{"formula": "rhombohedral BiSnIn", "sg": "R3m", "xc": "r²SCAN+rVV10", "shear modulus [GPa]": 14.6, "Young's modulus [GPa]": 38.2, "Poisson ratio": 0.31, "density [g/cm³]": 7.95, "hydrostatic bulk modulus [GPa]": 33.0, "universal anisotropy index": 0.62}
{"formula": "tetragonal Ru₂NiTi₃", "sg": "P4/mmm", "xc": "r2SCAN meta-GGA", "shear modulus [GPa]": 94.7, "Young's modulus [GPa]": 246, "Poisson ratio": 0.30, "density [g/cm³]": 7.94, "hydrostatic bulk modulus [GPa]": 205, "universal anisotropy index": 0.12}
{"formula": "trigonal HfAgNaCl₆", "sg": "P-31c", "xc": "r²SCAN+rVV10", "shear modulus [GPa]": 9.5, "Young's modulus [GPa]": 25.2, "Poisson ratio": 0.33, "density [g/cm³]": 3.85, "hydrostatic bulk modulus [GPa]": 24.3, "universal anisotropy index": 0.58}
{"formula": "ScPd6Bi", "sg": "P4/mmm", "xc": "r2SCAN meta-GGA", "shear modulus [GPa]": 57.1, "Young's modulus [GPa]": 152, "Poisson ratio": 0.33, "density [g/cm³]": 11.3, "hydrostatic bulk modulus [GPa]": 151, "universal anisotropy index": 0.22}
{"formula": "C9H6N3O7Tb", "sg": "P-1", "xc": "r²SCAN+rVV10", "shear modulus [GPa]": 14.9, "Young's modulus [GPa]": 38.5, "Poisson ratio": 0.30, "density [g/cm³]": 2.70, "hydrostatic bulk modulus [GPa]": 24.2, "universal anisotropy index": 3.9}
{"formula": "YScIr2Ge4", "sg": "Immm", "xc": "r2SCAN meta-GGA", "shear modulus [GPa]": 57.3, "Young's modulus [GPa]": 151, "Poisson ratio": 0.32, "density [g/cm³]": 9.20, "hydrostatic bulk modulus [GPa]": 137, "universal anisotropy index": 0.52}
{"formula": "MgZnSi2O6", "sg": "C2/c", "xc": "r2SCAN meta-GGA", "shear modulus [GPa]": 65.9, "Young's modulus [GPa]": 162, "Poisson ratio": 0.23, "density [g/cm³]": 3.69, "hydrostatic bulk modulus [GPa]": 89.5, "universal anisotropy index": 0.83}
{"formula": "hexagonal Ca₃BO₃P", "sg": "P6₃/mmc", "xc": "r2SCAN meta-GGA", "shear modulus [GPa]": 48.8, "Young's modulus [GPa]": 119, "Poisson ratio": 0.22, "density [g/cm³]": 2.66, "hydrostatic bulk modulus [GPa]": 69.4, "universal anisotropy index": 0.38}
{"formula": "monoclinic WNb₃B₄", "sg": "Pm", "xc": "r2SCAN meta-GGA", "shear modulus [GPa]": 211, "Young's modulus [GPa]": 510, "Poisson ratio": 0.21, "density [g/cm³]": 9.44, "hydrostatic bulk modulus [GPa]": 293, "universal anisotropy index": 0.08}
{"formula": "trigonal RhLaTeO₆", "sg": "P-31c", "xc": "r2SCAN meta-GGA", "shear modulus [GPa]": 53.8, "Young's modulus [GPa]": 144, "Poisson ratio": 0.34, "density [g/cm³]": 6.26, "hydrostatic bulk modulus [GPa]": 145, "universal anisotropy index": 0.67}
{"formula": "BaZnIn", "sg": "C2/m", "xc": "r2SCAN meta-GGA", "shear modulus [GPa]": 12.8, "Young's modulus [GPa]": 32.4, "Poisson ratio": 0.27, "density [g/cm³]": 5.95, "hydrostatic bulk modulus [GPa]": 19.0, "universal anisotropy index": 4.0}
{"formula": "monoclinic Pt₄Fe", "sg": "C2", "xc": "r2SCAN meta-GGA", "shear modulus [GPa]": 72.7, "Young's modulus [GPa]": 199, "Poisson ratio": 0.37, "density [g/cm³]": 18.6, "hydrostatic bulk modulus [GPa]": 245, "universal anisotropy index": 0.49}